[r2SCAN] CsHSe (P21/m): direction-averaged optical dielectric constant = 2.847, static refractive index n(0) averaged over directions = 1.687
[PBEsol] KNaAu2Se2 (Amm2): direction-averaged optical dielectric constant = 5.759, static refractive index n(0) averaged over directions = 2.400
[PBEsol] barium strontium magnesium arsenide (Ba3SrMg2As4) (Cm) (remark: doubtful): direction-averaged optical dielectric constant = 9.460, static refractive index n(0) averaged over directions = 3.076
[PBEsol] cesium thorium bromide (Cs2ThBr6) (P-3m1): direction-averaged optical dielectric constant = 3.341, static refractive index n(0) averaged over directions = 1.828
[PBEsol] magnesium mercury telluride (Mg3HgTe4) (P-43m) (remark: doubtful): direction-averaged optical dielectric constant = 7.206, static refractive index n(0) averaged over directions = 2.684
[r2SCAN] Cs2Rb2IBr3 (Cm): direction-averaged optical dielectric constant = 2.503, static refractive index n(0) averaged over directions = 1.582
[r2SCAN] magnesium germanium arsenide (Pna2_1) (remark: doubtful): direction-averaged optical dielectric constant = 9.667, static refractive index n(0) averaged over directions = 3.109
[r2SCAN+D3(BJ)-ATM] cesium potassium osmium oxide (CsKOsO4) (I-4), in the CsRbOsO4 lattice: direction-averaged optical dielectric constant = 2.314, static refractive index n(0) averaged over directions = 1.521
[r2SCAN] Be3CdSe2Te2 (C2): direction-averaged optical dielectric constant = 6.605, static refractive index n(0) averaged over directions = 2.570
[PBEsol] potassium aluminum sulfide (KAlS2) (Ama2): direction-averaged optical dielectric constant = 3.275, static refractive index n(0) averaged over directions = 1.810
[r2SCAN] cesium chloride (P6_3/mmc): direction-averaged optical dielectric constant = 2.334, static refractive index n(0) averaged over directions = 1.528, ne − no = 0.024 [lab value: CsCl (Pm-3m): electronic permittivity = 2.62 (optical frequencies); CsCl (cubic, Pm-3m): refractive index = 1.6418 (at 589 nm, 298 K)]
[PBEsol] Mg3Sb2O8 (R-3m): direction-averaged optical dielectric constant = 3.865, static refractive index n(0) averaged over directions = 1.966
[r2SCAN] BeZnTeS (Cm): direction-averaged optical dielectric constant = 6.529, static refractive index n(0) averaged over directions = 2.555
[PBEsol] silver zinc oxide (Ag2ZnO2) (Ibam) (remark: doubtful): direction-averaged optical dielectric constant = 5.899, static refractive index n(0) averaged over directions = 2.429
[PBEsol] potassium phosphide (KP3) (I4/mcm) (remark: doubtful): direction-averaged optical dielectric constant = 6.799, static refractive index n(0) averaged over directions = 2.608
[PBEsol] cesium gold arsenide (Cs2AuAs) (Cmcm), -0.75% isotropic strain within the (001) plane (remark: doubtful): direction-averaged optical dielectric constant = 7.607, static refractive index n(0) averaged over directions = 2.758